- NiCoSi$_{2}$ (010) surface (No. 31), 5.2 Å slab: GGA-PBE specific surface energy 2.47 J/m^2
- Al$_{2}$CuAg (110) surface (No. 99), 6.0 Å slab: GGA-PBE WF 4.38 eV
- Al$_{6}$Ni$_{3}$CoRu$_{2}$ (No. 65): GGA-PBE (remark: without LO-TO splitting) highest Γ-point phonon frequency 390 cm⁻¹
- TaTiSi$_{2}$ (No. 187), gallium replacing silicon, on 1 of 18 sublattice sites: PET-OMAD-S (machine-learned potential) ΔE$_{sub}$ 0.37 eV
- YLuO$_{3}$ (No. 8): r²SCAN static k value 20.1
- manganese phosphide (100) surface (No. 62), 7.8 Å slab: GGA-PBE (remark: doubtful) electronic density of states near the Fermi level (within about 0.2 eV) 0.988 states/eV per atom
- chalcopyrite magnesium silicon arsenide (No. 122), germanium replacing arsenic, on 1 of 16 sublattice sites: GGA-PBEsol ΔE$_{sub}$ 1.46 eV
- Zr$_{4}$CN$_{3}$ (No. 12): revTPSS electronic density of states near the Fermi level (within about 0.4 eV) 0.286 states/eV per atom
- Rh$_{2}$Ca (No. 227), neutral rhodium vacancy, supercell of 24 atoms, under calcium-rich conditions: SevenNet-l3i5 (machine-learned potential) E$_{f}$ 0.85 eV
- thallium iodide, (110)-oriented film, approx. thickness 15 Å, K instead of the outermost Tl: HSE06@PBE electron affinity χ 2.94 eV
- Ti2GeO6 (C222): GGA-PBEsol unit-cell edge length a 5.659 angstrom, lattice constant b 9.687 angstrom, cell length c 6.173 angstrom, density ρ 2.594 g cm⁻³, mean NN distance 1.770 angstrom, mean nearest-neighbour (NN) distance of germanium for a coordination number of 4 1.743 angstrom
- beta-germanium nitride (0001) surface, 6.2 Å slab: SCAN (remark: doubtful: it includes the strain energy of another functional's geometry) specific surface energy 2.20 J/m^2